Calculated properties

We ran r2SCAN on Na2CoAgH6 in P-3m1 and found that its size of the Co NMR quadrupolar coupling CQ is 27.8 MHz, its max. NQR freq. (Co) is 5.96 MHz, its EFG tensor eigenvalue Vzz for Ag is -21.1 ×10²¹ V/m², its asymmetry parameter of the electric field gradient at Ag is 0.00, its EFG tensor eigenvalue Vzz for H is 0.94 ×10²¹ V/m² and its asymmetry parameter of the electric field gradient at H is 0.15.
When Tl3SbO7 in Cmcm is calculated with HSE06, the computed Eg is 0.30 eV.
We ran r2SCAN on half-Heusler MgCuSn and found that its CIELAB lightness is 55, its colour parameter a* is 22, its CIE 1976 b* coordinate is -31 and its C*ab is 38.
We ran r²SCAN+rVV10 on FrEuSiS4 in P212121 and found that its magnitude of ms(Eu) with SOC is 6.30 Bohr magnetons and its net spin moment with SOC is 5.98 μB per formula unit.